| crystal | case | functional | remark | core-level O 1s binding-energy shift (relative to the mean line 3 to 5.5 Å from the metal in the amorphous Al2O3 without the defect) [eV] |
|---|---|---|---|---|
| amorphous Al2O3 film with TiN(001) top and bottom electrodes and 5.2 × 10¹⁴ cm⁻² of extra oxygen | added O atom (bonded to 4 Ti at 1.90 to 1.91 Å; 3.2 Å into the electrode from the electrode's outer plane) at interstitial O (3.2 Å into the electrode from the electrode's outer plane) in a stack | r2SCAN ΔSCF | atoms' shifts narrowly missed their lab check; one small model of the interface; the stack has a lower, rebuilt form; the shift's zero is unsure by a few tenths of an eV; includes this model's interface dipole | -0.31 |